PBEsol gives Ge substituting for C (site 1 of 2) in Ta4AlC3 MAX phase (4.17% Ge) an average DOS within approximately ±0.4 eV of the Fermi level of 0.309 states/eV per atom.

MACE-MPA-0 (machine-learned potential) gives Mg4Ag3 (I4/mmm) a GH of 19.90 GPa, a Young's modulus (Voigt–Reuss–Hill average) of 52.86 GPa, an elastic stiffness coefficient c11 of 66.70 GPa, an elastic stiffness coefficient c12 of 48.17 GPa, an elastic stiffness coefficient c13 of 47.19 GPa and an elastic stiffness coefficient c33 of 51.57 GPa.